With r2SCAN-D4/SMD//B3LYP-D4, we obtain for water-induced Si–C bond rupture in a low-κ organosilicate modeled as a Si(OH)$_2$F-CH$_3$ cluster in aqueous solution (3 further explicit waters, in pure water, direct path with no adduct) (remark: this method missed its lab check) a Gibbs energy of activation at 25 °C taken as the largest increase from the reactants or any preceding minimum of 163.1 kJ/mol and a log10(k$_{Eyring}$/s⁻¹) per bond at 25 °C in pure water of -15.8. Calculations on Si–O bond cleavage in Si(OH)$_3$-OSiH$_3$ (a cluster model of SiO$_2$) by OH⁻ in aqueous solution (4 further explicit waters, etchant at 1 mol/L, associative path) with LC-ωPBE-D3(BJ)/SMD//B3LYP-D4 (remark: this method missed its lab check) yield a Gibbs energy of activation at 25 °C taken as the largest increase from the reactants or any preceding minimum of 67.3 kJ/mol and a log10 k (Eyring, per bond, k in s⁻¹, 25 °C, 1 M etchant) of 1.0. With LC-ωPBE-D3(BJ)/SMD//B3LYP-D4, we obtain for the aqueous oxidation of the Ge-H bond of GeH(SiH3)F-H (a cluster model of SiGe) by HO2⁻ (3 further explicit waters, etchant at 1 mol/L, multistep oxidation) (remark: this method missed its lab check; ωB97M-V's barriers for Ge and SiGe are far above those from measured etch rates) a Gibbs energy of activation at 25 °C taken as the largest increase from the reactants or any preceding minimum of 146.3 kJ/mol and a log10 k (Eyring, per bond, k in s⁻¹, 25 °C, 1 M etchant) of -12.8. Calculations on the Zr–O bond-breaking reaction of the ZrO$_2$ model cluster Zr(OH)$_3$-OZr(OH)$_3$ with HO$_2$⁻ (O–O bond retained) in water (3 further explicit waters, etchant at 1 mol/L, an alternative to the lowest path found, a path on which the metal first binds the new group) with LC-ωPBE-D3(BJ)/SMD//B3LYP-D4 (remark: this method missed its lab check; the metal has fewer neighbors than in many solids, so may react far more easily than its film; the metal may hold too few waters; ωB97M-V's barriers on metals are below measured ones; forms with a further bridge, which can be much lower, were left out) yield a Gibbs energy of activation at 25 °C taken as the largest increase from the reactants or any preceding minimum of 52.3 kJ/mol.